Calculated properties

| Formula | Symmetry | System | Functional | Remark | Result |
|---|---|---|---|---|---|
| WRu3Ge4 | R3 | neutral Ru vacancy defect, 32-atom cell, from the pure elements | DFT-r2SCAN | - | E_form 0.93 eV |
| La2Au2Al | P4/mbm | (101) surface, 10.8 Å film | DFT-HSE06 | doubtful: it includes the strain energy of another functional's geometry | specific surface energy 0.96 J m⁻² |
| Rb2GeClBr3 | Immm | (100) surface, 5.2 Å film | DFT-r2SCAN | - | electron affinity χ 2.64 eV |
| YCuAs2 | C2/m | substitutional Sb impurity at the As site (4-fold site), 1 in 16 | r2SCAN+rVV10 | doubtful: the cells may differ in a second way, such as a distortion that only some of them made, so their differences needn't come from the stated change | near-Fermi-level density of states (DOS, window half-width ≈ 0.4 eV) 0.180 states/eV per atom |
| Ga2SSeTe | Cc | (010) surface, 13.7 Å film | DFT-HSE06 | - | valence band maximum below the vacuum level 5.99 eV |
| SiC2N4 | Pn-3m | substitutional Mo impurity at the Si site, 1 in 8 | DFT-r2SCAN | - | a 6.708 Å; mean dopant–neighbour distance over the 4 closest atoms 1.919 Å; relative change in volume per atom 3.026 % |
| Mg3Au2Zn4 | C2/m | substitutional Hg impurity at the Zn site (next to 2 Au, 6 Mg and 2 Zn), 1 in 16 | vdW-DF3-opt1 | - | near-Fermi-level density of states (DOS, window half-width ≈ 0.4 eV) 0.319 states/eV per atom |
| MgC2 | P42/mnm | Rh substituting for Mg, 1 in 16 | GAM | - | total magnetization of the cell 1 Bohr magnetons; largest atomic spin magnetic moment 0.824 Bohr magnetons |
| Ca4PdAg | P4/mmm | neutral antisite Ag on the Pd sublattice, 24-atom cell | MVS | - | near-Fermi-level density of states (DOS, window half-width ≈ 0.4 eV) 0.614 states/eV per atom |
| InGaPAs | Pmm2 | (010) surface, 10.2 Å film | DFT-HSE06 | - | mean nearest-neighbour (NN) spacing 2.469 Å; distance between the top and bottom atomic planes of the slab 8.998 Å; minimum nearest-neighbour distance 2.375 Å |
| YbCuAs2 | P4/nmm | (100) surface, 7.8 Å film | DFT-r2SCAN | doubtful | near-Fermi-level density of states (DOS, window half-width ≈ 0.2 eV) 1.699 states/eV per atom |
| ordered FeSi0.75Ge0.25 | Im-3m | - | DFT (LDA) | doubtful: it includes the strain energy of another functional's geometry | formation enthalpy -0.52 eV per atom |
| La5Ni2Sb | Fmmm | substitutional Bi impurity at the Sb site, 1 in 4 | DFT-r2SCAN | - | near-Fermi-level density of states (DOS, window half-width ≈ 0.4 eV) 1.117 states/eV per atom |
| Nb5Se4 | I4/m | Sn substituting for Nb (12-fold site), 1 in 15 | HSE12s | - | near-Fermi-level density of states (DOS, window half-width ≈ 0.4 eV) 0.454 states/eV per atom |
| β-gallium oxide | - | substitutional Hf impurity at the Ga site (6-fold site), 1 in 12 | DFT-r2SCAN | - | a 12.45 Å; cell parameter along the b axis 3.086 Å; cell parameter along the c axis 5.888 Å; mean dopant–neighbour distance over the 6 closest atoms 2.092 Å; relative change in volume per atom 4.574 % |
| ZrTaIr2 | P4/mmm | (110) surface, 8.4 Å film | HLE17 | - | vacuum work function 4.48 eV |
| Cu8Sb | I4/mmm | - | PET-MAD-S 1.6 (machine-learned potential) | - | average volume per atom 12.8 Å³ per atom |
| Zr3Pd4Sb4 | P1 | neutral Sb vacancy defect (site 3 of 4), 33-atom cell, from the pure elements | DFT-r2SCAN | - | E_form 3.03 eV |
| Sr2Ni4MgZn5 | Cmmm | - | BLYP | - | formation enthalpy -0.30 eV per atom |
| Sc2IrCoGa4 | Amm2 | - | BLYP | doubtful: it includes the strain energy of another functional's geometry | formation enthalpy -0.52 eV per atom |
| Sc6GeS5 | C2/m | (010) surface, 11.0 Å film | r2SCAN+SOC | - | vacuum work function 2.90 eV |
| Cu2InSe2S | Cc | (010) surface, 11.7 Å film | HSE12s | doubtful: it includes the strain energy of another functional's geometry | specific surface energy 0.47 J m⁻² |
| La2AuGe | - | slab cut parallel to the (110) plane, about 10 Å thick (on the ordered crystal's own axes), with Y for the outermost La | DFT-r2SCAN | - | near-Fermi-level density of states (DOS, window half-width ≈ 0.2 eV) 0.922 states/eV per atom |
| Ag4Cu5 | P3m1 | substitutional Au impurity at the Ag site (site 3 of 4), 25% Au | PBEsol+D3(BJ) | - | near-Fermi-level density of states (DOS, window half-width ≈ 0.4 eV) 0.283 states/eV per atom |